At the DFT-PBEsol level, AlIrTiZn (space group F-43m, cubic) (uniaxial strain ε = -1% along [111]) shows an E_strain of 1.471 meV atom⁻¹ and a uniaxial stress (+ tensile, − compressive) of -3.090 GPa.